Simulation summary

Al₅Co₂Cu₂Ir(010) [C2/m], film thickness 8.0 Å by SevenNet-0 (machine-learned potential) -> E_surf 1.5 J/m²